First-principles data

compound & symmetry & case & theory & result \\
\hline
W2Mo2RuRhCo10 & Imm2 & - & PBEsol+DMFT & largest lasting magnetic moment of any d shell in the paramagnetic regime 0.281 μB; largest instantaneous d-shell magnetic moment 1.771 μB; effective mass enhancement 1.494 \\
(110)-oriented tetragonal Fe-Co compound Fe6Co surface & No. 139 & 4.0-Å-thick slab & PBEsol+DMFT & largest lasting magnetic moment of any d shell in the paramagnetic regime 2.448 μB; largest instantaneous d-shell magnetic moment 2.708 μB \\
Co3Si & Fm-3m & - & PBEsol+DMFT & largest lasting magnetic moment of any d shell in the paramagnetic regime 1.594 μB; largest instantaneous d-shell magnetic moment 1.842 μB \\
tetragonal Mn-Pt-Al compound Mn2PtAl3 & No. 123 & - & PBEsol+DMFT & largest lasting magnetic moment of any d shell in the paramagnetic regime 1.489 μB; largest instantaneous d-shell magnetic moment 2.341 μB; effective mass enhancement 2.856 \\
rhombohedral bismuth chromium fluoride (BiCrF6) & No. 148 & neutral bismuth-on-chromium antisite defect, supercell of 32 atoms & PBEsol+DMFT & largest lasting magnetic moment of any d shell in the paramagnetic regime 2.944 μB; largest instantaneous d-shell magnetic moment 3.026 μB \\
rhombohedral Ru-Ir-Co compound Ru2IrCo2 & No. 160 & - & PBEsol+DMFT & largest lasting magnetic moment of any d shell in the paramagnetic regime 0.510 μB; largest instantaneous d-shell magnetic moment 1.577 μB \\
tetragonal Mo-Co compound MoCo3 & No. 139 & iron incorporated on the cobalt sublattice (site 1 of 2), doped with 6.67% iron & PBEsol+DMFT & largest lasting magnetic moment of any d shell in the paramagnetic regime 1.563 μB; largest instantaneous d-shell magnetic moment 2.235 μB \\
A15 Nb3Ge & - & - & PBEsol+DMFT & largest lasting magnetic moment of any d shell in the paramagnetic regime 0.153 μB; largest instantaneous d-shell magnetic moment 1.724 μB; effective mass enhancement 1.121 \\